transition-state theory on r2SCAN+rVV10 predicts that the reaction [C4H9S]* + Ru(dmbd)(CO)3 → [C4H9S]Ru(dmbd)(CO)2* + CO (Ru(dmbd)(CO)3 = tricarbonyl(2,3-dimethylbutadiene)ruthenium) at a full inhibitor layer of butanethiol (bound by BuSH → C4H9S* + ½ H2; 5.6 per nm²), less one molecule per cell, on bare TiN(100) surface (surface cell area 1.78 nm², p = 10 Pa) (remark: not checked against measurements; from a constrained structure, not a true saddle; the reference layer relaxed to a lower form; with estimated vibrations) has a log10 of the reaction probability per surface collision at 250 °C of -29.1.